{"compound": "WNbSiC3", "space_group": "P3m1", "system": "neutral W vacancy (VW), 24-atom cell, from the pure elements", "method": "r2SCAN", "defect formation energy [eV]": 2.90}
{"compound": "SnAg6Au5", "space_group": "Immm", "system": "neutral Au vacancy (VAu) (site 2 of 3), 36-atom cell, from the pure elements", "method": "PET-OMat-S (machine-learned potential)", "defect formation energy [eV]": 0.79}
{"compound": "ordered Hf1.5Ti0.5CN", "space_group": "P4/mmm", "system": "neutral antisite Ti on the Hf sublattice (TiHf) (next to 2 C and 4 N), 32-atom cell, from the pure elements", "method": "TM", "remark": "doubtful: it includes the strain energy of another functional's geometry", "defect formation energy [eV]": 0.56}
{"compound": "AlYLa14", "space_group": "P4/mmm", "system": "neutral La vacancy (VLa) (site 4 of 5), 32-atom cell, from the pure elements", "method": "PBEsol", "defect formation energy [eV]": 1.49}
{"compound": "Ga2MgCa5", "space_group": "Fmmm", "system": "neutral Ga vacancy (VGa), 32-atom cell, from the pure elements", "method": "LDA", "remark": "doubtful: it includes the strain energy of another functional's geometry", "defect formation energy [eV]": 1.39}
{"compound": "MgLi2GeS4", "space_group": "I-4", "system": "neutral antisite S on the Ge sublattice (SGe), 32-atom cell, from the pure elements", "method": "HSE06", "defect formation energy [eV]": 4.54}
{"compound": "GaCa5Ge2", "space_group": "I4/mcm", "system": "neutral antisite Ge on the Ga sublattice (GeGa), 32-atom cell, from the pure elements", "method": "vdW-DF-cx", "remark": "doubtful: it includes the strain energy of another functional's geometry", "defect formation energy [eV]": -0.85}
{"compound": "HfScN", "space_group": "P3m1", "system": "neutral Sc vacancy (VSc), 27-atom cell, from the pure elements", "method": "HSE06", "remark": "doubtful: it includes the strain energy of another functional's geometry", "defect formation energy [eV]": 3.45}
{"compound": "Ti2Al", "space_group": "P63/mmc", "system": "neutral Ti-on-Al antisite, 36-atom cell, Al-rich", "method": "MACE-MPA-0 (machine-learned potential)", "defect formation energy [eV]": 1.86}
{"compound": "Pd7Ir", "space_group": "Fm-3m", "system": "neutral Pd vacancy (VPd) (next to 2 Ir and 10 Pd), 32-atom cell, Ir-rich", "method": "PBEsol", "defect formation energy [eV]": 1.61}
{"compound": "ScNaAs2O7", "space_group": "C2", "system": "neutral O vacancy (VO) (site 1 of 4), 33-atom cell, from the pure elements", "method": "HSE06", "defect formation energy [eV]": 3.08}
{"compound": "VTi3Hf2N6", "space_group": "Pm", "system": "neutral antisite Hf on the Ti sublattice (Hf_Ti) (site 2 of 3), 24-atom cell, from the pure elements", "method": "HSE06", "remark": "doubtful: it includes the strain energy of another functional's geometry", "defect formation energy [eV]": -0.02}
{"compound": "ordered Hf0.5Ti0.5S1.25Se0.75", "space_group": "Pm", "system": "neutral S vacancy (VS) (site 4 of 5), 24-atom cell, from the pure elements", "method": "rVV10", "defect formation energy [eV]": 3.66}
{"compound": "La6Sb3As2Te", "space_group": "C2/m", "system": "neutral La vacancy (next to 3 As and 3 Sb), 36-atom cell, from the pure elements", "method": "HSE06", "remark": "doubtful: it includes the strain energy of another functional's geometry", "defect formation energy [eV]": 5.26}
{"compound": "Au2MnNb", "space_group": "P4/mmm", "system": "neutral Au vacancy (VAu), 32-atom cell, from the pure elements", "method": "PBEsol", "defect formation energy [eV]": 1.87}
{"compound": "Zn3HgCd2Te6", "space_group": "Pm", "system": "neutral Te vacancy (VTe) (site 2 of 6), 24-atom cell, from the pure elements", "method": "N12", "remark": "doubtful: it includes the strain energy of another functional's geometry", "defect formation energy [eV]": 2.53}
{"compound": "Ni6PtCo", "space_group": "P-6m2", "system": "neutral antisite Pt on the Ni sublattice (PtNi) (site 2 of 2), 24-atom cell, from the pure elements", "method": "HSE06", "remark": "doubtful: it includes the strain energy of another functional's geometry", "defect formation energy [eV]": -0.18}
{"compound": "Pd4Pt2GeSi2", "space_group": "P1", "system": "neutral antisite Pd on the Pt sublattice (PdPt) (3-fold site), 27-atom cell, from the pure elements", "method": "LDA", "remark": "doubtful: it includes the strain energy of another functional's geometry", "defect formation energy [eV]": -0.19}
{"compound": "Eu2SO6", "space_group": "C2/c", "system": "neutral O vacancy (VO) (site 3 of 3), 36-atom cell, from the pure elements", "method": "PBEsol", "defect formation energy [eV]": 2.01}
{"compound": "In3ZnBa", "space_group": "I4mm", "system": "neutral antisite In on the Ba sublattice (InBa), 25-atom cell, from the pure elements", "method": "PBEsol", "defect formation energy [eV]": 2.70}
{"compound": "Al3N2P", "space_group": "I-4m2", "system": "neutral P vacancy (VP), 54-atom cell, from the pure elements", "method": "LDA", "remark": "doubtful: it includes the strain energy of another functional's geometry", "defect formation energy [eV]": 0.90}
{"compound": "La2BaS4", "space_group": "Cmcm", "system": "neutral S vacancy (VS) (next to 3 La), 28-atom cell, from the pure elements", "method": "HSE06", "remark": "doubtful: it includes the strain energy of another functional's geometry", "defect formation energy [eV]": 4.58}
{"compound": "VTiCSi", "space_group": "Pmm2", "system": "neutral native C interstitial (C_i), 32-atom cell, from the pure elements", "method": "HSE06", "remark": "doubtful: it includes the strain energy of another functional's geometry", "defect formation energy [eV]": 0.27}
{"compound": "cotunnite-type MnF2", "space_group": "Pnma", "system": "neutral Li interstitial, 24-atom cell, Mn-rich", "method": "BLYP", "remark": "not the ground state; doubtful: it includes the strain energy of another functional's geometry", "defect formation energy [eV]": 1.35}